{"formula": "vanadium platinum selenide (VPt₃Se₈)", "sg": "P3̄m1, trigonal", "case": "ultrathin sheet, 2 layers", "xc": "PBE+D3(BJ)", "work function Φ [eV]": 5.20}
{"formula": "ordered Al₀.₅Ga₀.₅As₀.₅Sb₀.₅", "sg": "Pm, monoclinic", "case": "V(Sb)⁰ defect (site 2 of 2), 32-atom cell", "xc": "LDA", "average outward displacement of the defect's nearest neighbors [Å]": -0.302, "largest displacement of a host atom [Å]": 0.941}
{"formula": "PtSSe", "sg": "P2₁/m, monoclinic", "case": "ultrathin sheet, 1 layer", "xc": "PBE", "calculated E_g [eV]": 1.51}
{"formula": "ordered Ge₀.₅Si₀.₅O₂", "sg": "P2₁, monoclinic", "case": "(001) surface, 21.4 Å film", "xc": "PBE", "electron affinity (EA) [eV]": 5.50}
{"formula": "intermetallic TaW", "sg": "Cmmm, orthorhombic", "case": "(010) surface, 13.9 Å film", "xc": "PBE", "work function Φ [eV]": 4.76}
{"formula": "B31 NiSi", "case": "(100) surface, 12.7 Å film", "xc": "PBEsol", "avg. NN distance r_NN [Å]": 2.262, "film thickness measured between the outermost atomic centers [Å]": 11.72, "closest atom–atom distance [Å]": 2.221}
{"formula": "tantalum niobium nitride (Ta₂NbN₃)", "sg": "P6̄2c, hexagonal", "xc": "PET-OMat-S (machine-learned potential)", "wavenumber of the lowest-lying optical phonon at the Brillouin zone centre (negative if imaginary) [cm⁻¹]": 155.8}
{"formula": "LaFe4P12", "sg": "Im-3", "case": "Mn substituting for Fe, 25% Mn", "xc": "PBE", "length of lattice vector a [Å]": 7.874, "⟨d⟩ from the doped site to its 6 NNs [Å]": 2.323, "per-atom volume change ΔV/V_0 [%]": 1.848}
{"formula": "α-ZrSi", "sg": "Pnma", "case": "(001) surface, 10.6 Å film", "xc": "r2SCAN+rVV10", "remark": "doubtful: it includes the strain energy of another functional's geometry", "surface formation energy [J/m2]": 2.61}
{"formula": "B2 PdAl", "xc": "LDA (VWN)", "density of states within about 0.2 eV of the Fermi energy [states/eV per atom]": 0.321, "mean Fermi speed [10⁵ m/s]": 10.46}
{"formula": "LaPd2Si2", "sg": "I4/mmm", "case": "Al substituting for Si, under +1.5% of biaxial strain in the (001) plane, 25% Al", "xc": "optB88-vdW", "density of states within about 0.4 eV of the Fermi energy [states/eV per atom]": 0.585}
{"formula": "ordered W₀.₅Mo₀.₅O₃", "sg": "Pmn2₁, orthorhombic", "case": "ultrathin sheet, 1 layer", "xc": "r²SCAN", "remark": "doubtful", "electron affinity (EA) [eV]": 6.99}